- rhombohedral GdNa$_2$CsBr$_6$ (R3): r2SCAN+rVV10 site moments (Gd) 6.98 μB
- monoclinic Ti$_6$CN$_3$ (P2$_1$/m): DFT (r2SCAN) interband ε2 (3 eV) 14, interband ε2 (5 eV) 9.0
- saltonseaite (MnNaK$_3$Cl$_6$) (R$\bar{3}$c): r2SCAN+U+rVV10 shifted to the HSE06 gap refractive index at long wavelengths 1.63, electronic permittivity 2.67, refractive index at 589 nm 1.65, birefringence at long wavelengths 0.004, birefringence at 589 nm 0.005, Abbe number 48
- triclinic VCr$_3$Te$_8$ (P$\bar{1}$): hybrid DFT (HSE06) calculated band gap 0.00 eV
- Rb2LaBiSe4 (P2/m): r2SCAN+rVV10 electron density of states mass 0.59 m_e, effective density of conduction states at 300 K 1.1e+19 per cm³, distance to the next conduction band 0.82 eV, hole mass 1.0 m_e, hole density of states mass 1.8 m_e, effective density of valence states at 300 K 6.2e+19 per cm³
- Bi2Ti2O7 (Ima2): DFT (r2SCAN) mean Bader charge (Bi) 1.98 e, mean Bader charge (Ti) 2.36 e, mean Bader charge (O) -1.24 e
- cubic Co$_7$Y$_4$Si$_6$ (Im$\bar{3}$m): DFT (r2SCAN) electrons per atom (filled shells, Y 4d) 2.3, band centre from the Fermi level (filled shells, Y 4d) -2.67 eV, electrons per atom (filled shells, Co 3d) 8.0, band centre from the Fermi level (filled shells, Co 3d) -1.57 eV, electrons per atom (filled shells, Si 3p) 3.0, band centre from the Fermi level (filled shells, Si 3p) -3.21 eV
- orthorhombic Ru$_3$CrV$_2$ (Cmmm): DFT (r2SCAN) permittivity at 633 nm (ε1) 7.4, permittivity at 633 nm (ε2) 37